Computed values

In2CsFrS4 (#5) by vdW-DF-cx (remark: doubtful: it includes the strain energy of another functional's geometry) -> mixing energy relative to FrInS2 and CsInS2 in the C2/c structure 0.592 meV/atom